Simulation summary

BN in #216, recoiling B atom, bonded to 4 N, 184-atom cell at 0 K, kicked about 3° off [100], 53° from pointing at a bonded neighbour, on a line that passes 0.2 Å from the B atom 3.6 Å ahead
functional: r2SCAN molecular dynamics
remark: not checked against measurements
energy stored in the relaxed damage (after a recoil of 35.7 eV): 15.49 eV

WS2, recoiling S atom, 2H polytype, bonded to 3 W, 150-atom cell at 0 K, at r2SCAN+rVV10's lattice, kicked along [-1 0.04 0.96 0.42], 4° from pointing at a bonded neighbour, on a line that passes 0.2 Å from the W atom 2.4 Å ahead, one trajectory after a recoil of 17.2 eV
functional: r²SCAN
remark: not checked against measurements
energy stored in the relaxed damage: 6.59 eV

SiC in #186, recoiling Si atom, 4H polytype, on one of the polytype's inequivalent sites, bonded to 4 C, 192-atom cell at 0 K, kicked about 3° off [000-1], 68° from pointing at a bonded neighbour, on a line that passes 0.2 Å from the C atom 3.1 Å ahead, one trajectory after a recoil of 42.8 eV
functional: r²SCAN
remark: not checked against measurements
energy stored in the relaxed damage: 6.54 eV

Si₂N₂O, recoiling O atom, sinoite structure, axes c < b < a, bonded to 2 Si, 200-atom cell at 0 K, kicked about 3° off the line of one of its bonds, towards that neighbour, 3° from pointing at a bonded neighbour, 84° from the c axis, on a line that passes 0.1 Å from the Si atom 1.6 Å ahead, one trajectory after a recoil of 51.4 eV
functional: r²SCAN
remark: not checked against measurements
energy stored in the relaxed damage: 21.15 eV

AlSb in #216, recoiling Al atom, bonded to 4 Sb, 144-atom cell at 0 K, kicked along [-1 0.15 0.55], 46° from pointing at a bonded neighbour, on a line that passes 1.2 Å from the Sb atom 5.0 Å ahead
functional: r2SCAN molecular dynamics
remark: not checked against measurements
energy stored in the relaxed damage (after a recoil of 20.6 eV): 4.64 eV

WSe₂, recoiling W atom, 2H polytype, bonded to 6 Se, 150-atom cell at 0 K, at r2SCAN+rVV10's lattice, kicked along [0.69 0.31 -1 -0.51], 31° from pointing at a bonded neighbour, on a line that passes 1.3 Å from the Se atom 2.2 Å ahead
functional: r2SCAN molecular dynamics
remark: not checked against measurements
energy stored in the relaxed damage (after a recoil of 27.1 eV): 9.30 eV
energy stored in the relaxed damage (after a recoil of 29.7 eV): 9.31 eV

HfO2, recoiling Hf atom, monoclinic baddeleyite structure, axes a < b < c, β = 99°, bonded to 7 O, 192-atom cell at 0 K, kicked about 3° off [001], 31° from pointing at a bonded neighbour, on a line that passes 1.1 Å from the O atom 1.8 Å ahead, one trajectory after a recoil of 39.1 eV
functional: PBEsol on r2SCAN geometries
remark: not checked against measurements
energy stored in the relaxed damage: 9.37 eV